| compound | symmetry | functional | result |
|---|---|---|---|
| Cs2HgO12Pu3 | P-1, No. 2 | r2SCAN+U | absolute value of the nuclear quadrupole coupling constant of mercury 524 MHz; max. NQR freq. (Hg) 262 MHz |
| Ba3ZnIrO6 | C2/c | DFT (r2SCAN) | absolute value of the nuclear quadrupole coupling constant of iridium 466 MHz; max. NQR freq. (Ir) 267 MHz |